{"compound": "KLaS2 (10-14) surface", "space_group": "R-3m", "method": "r2SCAN+rVV10", "ionization energy [eV]": 4.94}
{"compound": "BiInS3 (0001) surface", "space_group": "P321", "method": "r2SCAN+rVV10", "ionization energy [eV]": 6.74}
{"compound": "RbScAl4CTeSe5 (010) surface", "space_group": "Cm", "method": "r2SCAN+rVV10", "ionization energy [eV]": 5.73}
{"compound": "RuNbO4 (111) surface", "space_group": "P2_1/c", "method": "r2SCAN meta-GGA", "ionization energy [eV]": 5.40}
{"compound": "Na2ZrSnS4", "space_group": "P2/c", "system": "(010) surface", "method": "r2SCAN+rVV10", "ionization energy [eV]": 4.67}
{"compound": "Ca5ZnO6 (131) surface", "space_group": "C2/m", "method": "r2SCAN meta-GGA", "ionization energy [eV]": 4.35}
{"compound": "Be2GeSiN4 (010) surface", "space_group": "Pc", "method": "r2SCAN meta-GGA", "ionization energy [eV]": 5.70}
{"compound": "BaAuSb (11-24) surface", "space_group": "P6_3/mmc", "method": "r2SCAN meta-GGA", "ionization energy [eV]": 3.51}
{"compound": "chalcopyrite GaAlN2 (102) surface", "method": "r2SCAN+rVV10", "ionization energy [eV]": 5.90}
{"compound": "K3SbO (010) surface", "space_group": "Cm", "method": "r2SCAN+rVV10", "ionization energy [eV]": 2.87}
{"compound": "LiTlBa2Te3 (001) surface", "space_group": "Cmce", "method": "r2SCAN+rVV10", "ionization energy [eV]": 4.04}
{"compound": "Mg2CdS3 (10-12) surface", "space_group": "P-3m1", "method": "r2SCAN meta-GGA", "ionization energy [eV]": 5.56}